CdTi (space group P4/nmm, #129) / r²SCAN / log moment slope with log volume: 4.14 / hydrostatic bulk modulus: 87.3 GPa
Mn5Ge3 (space group P63/mcm) / r²SCAN / log moment slope with log volume: 0.86 / hydrostatic bulk modulus: 105 GPa